Simulation summary

1. Ge (space group P63/mmc), hexagonal-diamond structure, in tension along [10-10], other stresses relaxed: GGA-PBEsol tensile Cauchy stress σ at a strain of 15% 12.1 GPa, tensile Cauchy stress σ at a strain of 17.5% 12.5 GPa, tensile Cauchy stress σ at a strain of 18.8% 12.6 GPa, tensile Cauchy stress σ at a strain of 20% 12.5 GPa, tensile Cauchy stress σ at a strain of 20.6% 12.3 GPa, tensile Cauchy stress σ at a strain of 21.2% 11.9 GPa
2. reaction of MoCl<sub>5</sub>(g) with 5/4 SiH<sub>4</sub>(g) to give Mo(s), 5/4 SiCl<sub>4</sub>(g) and 5/2 H<sub>2</sub>(g): ωB97M(2) with measured sublimation enthalpies (remark: the same calculation in ωB97M-V missed its lab check) reaction enthalpy ΔH at T = 298 K -4.58 eV
3. NH<sub>2</sub>/NH<sub>3</sub>-terminated GaN(0001) (3:1, one adsorbate on each top Ga atom), C atom (in C2H3O2, which has no bond to the surface; bonded to 2 O and C) of reacted acetic acid (split into C2H3O2 (with no bond to the surface) and H (on N)), coverage 0.95 per nm²: r2SCAN ΔSCF on r2SCAN+rVV10 geometries (remark: not checked against measurements; the slab has an unscreened polarization field; other products may be lower) C 1s core-level shift (CLS) from the line of C with bonds to 2 O and to C in gas-phase AcOH -3.46 eV, initial-state C 1s CLS vs. C with 2 O and one C as nearest neighbors in AcOH vapor -1.80 eV, final-state contribution to the C 1s core-level shift relative to C bonded to 2 O and C in gas-phase AcOH -1.66 eV
4. amorphous SiBCN containing 8 atomic percent hydrogen (modeled as Si<sub>28</sub>B<sub>24</sub>N<sub>54</sub>C<sub>8</sub>H<sub>10</sub>), reaction Si-N + CH3OH → Si-OCH3 + H-N of one molecule with one Si-N bond, at one 1.84 Å bond picked for a low transition state and for a low product, with the attacked Si bonded to 4 N, and the leaving N to 3 Si at angles of 108° and 129° to the bond, in the product: r2SCAN+rVV10 (remark: the glass is a bond-switching model) d(Si–N) between the attacked and leaving atoms 3.25 angstrom, Si–O distance (attacked atom to the molecule's O) 1.65 angstrom, interatomic distance between the reacting molecule's O and the migrating H 1.80 angstrom, distance of the transferred hydrogen atom from the leaving nitrogen atom 1.02 angstrom
5. vapor-phase conversion of Pt(CH<sub>3</sub>)<sub>2</sub>(CO) into Pt(CH<sub>3</sub>)<sub>2</sub>(NH<sub>2</sub>)<sub>2</sub>(CO) via N<sub>2</sub>H<sub>4</sub> oxidative addition: ωB97X-D3(BJ) Hirshfeld partial charge on the Pt atom of the first reactant 0.26 e, length of the N-N bond of the second reactant that undergoes reaction 1.42 angstrom, bond order (Mayer) of the second reactant's N-N bond involved in the reaction 1.08, N Hirshfeld charge (reaction site, second reactant) -0.23 e
6. orthorhombic SrBi<sub>2</sub>Ta<sub>2</sub>O<sub>9</sub> (space group Cmc2<sub>1</sub>, no. 36), C dopant on a Bi site (C<sub>Bi</sub>): r²SCAN nearest-neighbour C–O distance, charge state +1 1.26 angstrom, magnitude of the C displacement from its lattice site for defect charge +1 1.60 angstrom, nearest-neighbour C–O distance, charge state -1 1.15 angstrom, magnitude of the C displacement from its lattice site for defect charge -1 0.40 angstrom
7. Mo3Al (space group Pm-3n), C trapped at a vacancy of Al, C next to 6 Mo, including the vacancy's formation, C taken from diamond, removed Al referred to the pure element: PBEsol on rescaled r2SCAN geometries (remark: not checked against measurements) E<sub>sol</sub> (no ZPE) 4.25 eV
8. dissociation of adsorbed H<sub>2</sub>O<sub>2</sub> into 2 adsorbed OH on Rh(111) at a Cl precoverage of 6.0 nm⁻², 1.01 nm² cell: harmonic transition-state theory on rev-vdW-DF2 (remark: this method missed its lab check on clean surfaces' barriers; the saddle has no imaginary mode on a rigid slab; the saddle is mainly another motion than the bond's breaking) log10 of the reverse reaction rate per site in s⁻¹ at unit coverages and 300 °C -7.1
9. beta-Ga2O3 (space group C2/m), Cd on Ga's site, on the Ga site with 6 O neighbours at a mean 2.00 Å, net spin 2 μB at charge +1 and 1 μB at charge 0: HSE (1+/0) charge transition level above the VBM 0.57 eV, (1+/0) charge transition level below the CBM 3.64 eV
10. Hf<sub>0.75</sub>Zr<sub>0.25</sub>O<sub>2</sub> (polar orthorhombic Pca2₁) doped with La on 12.5% of the cation sublattice and charge-balanced by vacancies on 3.12% of O sites, stress-free, one quasi-random Hf21Zr7La4O62 cell, uniform polarization reversal with oxygen crossing the cation planes, through Pbcm: LDA (remark: not checked against measurements; includes an atom's hop to another site) barrier height for polarization switching 164.9 meV per formula unit, total energy change on polarization reversal with the dopant configuration frozen 31.3 meV per formula unit, c-axis spontaneous polarization, half the polarization change on switching 70.1 μC/cm²
11. a-In–Ga–Zn–O with cation ratio In:Ga:Zn = 1:3:2, Ga atom (bonded to 4 O; 3.95 Å from the defect) at interstitial H (charge -1; as a hydroxyl; nearest metals Zn at 2.6 Å, Zn at 2.7 Å, Ga at 2.7 Å, In at 2.8 Å and Ga at 2.9 Å): r²SCAN (remark: not checked against measurements; a learned potential made the glass; metals trap two of the electrons, and in HSE06 such forms are almost never as stable as charge +1; without the cell's charged background, about 0.2 eV higher per unit of positive charge; with the core hole its sign may differ) initial-state Ga 1s core-level binding energy shift relative to the Ga average in the defect-free film -0.04 eV, Ga 1s binding energy shift in the initial-state approximation, relative to the same atom without the defect 0.04 eV
12. CO on P-dimer-terminated InP(100)-(2×2) with an H coverage of one per dimer, coverage 0.72 per nm², intact: r2SCAN+rVV10 (remark: at best metastable, as a reacted form is lower in r2SCAN+rVV10; a bond of the surface opens) shortest bond length between an C atom of the adsorbate and an P atom of the surface 1.66 angstrom, largest-magnitude change in C-O bond length on adsorption (signed) 0.035 angstrom
13. CH<sub>3</sub>CHNCH<sub>3</sub> adsorbed on the Al/Cu-terminated (001) surface of η2-CuAl, indexed with b < c < a: r2SCAN+rVV10//rev-vdW-DF2 (remark: the same calculation in rev-vdW-DF2 missed its lab check on binding energies) ΔG<sub>ads</sub> (harmonic approximation, 200 °C, 10 Pa) -0.38 eV, ΔG<sub>ads</sub> (harmonic approximation, 300 °C, 10 Pa) -0.10 eV, ΔG<sub>ads</sub> (harmonic approximation, 400 °C, 10 Pa) 0.18 eV
14. Sb-site-doped GaSb (F-43m) with 2.7×10²⁰ C atoms per cm³ (1.56% of that sublattice), periodic array of neutral dopants, at the undoped r2SCAN+rVV10 lattice, no spin-orbit coupling: r²SCAN (remark: not checked against measurements) hole Fermi energy E<sub>v</sub> − E<sub>F</sub> of the undoped host at equal hole density in the rigid-band approximation 0.163 eV, N(E<sub>F</sub>) of the undoped host with rigid bands at the same hole concentration 2.6e+21 per eV per cm³
15. aqueous cleavage of the Si-N bond of Si(OPO(OH)2)(OH)2-NHSiH3 (a cluster model of nitride in phosphoric acid) by HO2⁻ (keeping its O-O bond), 3 further explicit waters, etchant at 1 mol/L, associative path: LC-ωPBE-D3(BJ)/SMD//B3LYP-D4 (remark: this method missed its lab check) Gibbs energy change ΔG for forming the prereaction complex from the separated reactants at 25 °C -89.9 kJ/mol, relative Gibbs free energy of TS1 (Si-O bond forming and 2 H transfers, 25 °C, separated reactants set to zero) -38.2 kJ/mol, relative Gibbs energy of the intermediate adduct (25 °C, separated reactants taken as zero) -78.0 kJ/mol, ΔG‡(TS2) with respect to the separated reactants for Si–N bond scission at 25 °C -57.5 kJ/mol, G(product complex) − G(separated reactants) at 25 °C -97.3 kJ/mol
16. gas-phase ion-pair formation e⁻ + YCl2(OiPr) → YCl(OiPr)⁺ + Cl⁻ + e⁻: CCSD(T)//ωB97X-D3(BJ) (remark: not checked against measurements) thermodynamic energy threshold E<sub>thr</sub> at 0 K 7.71 eV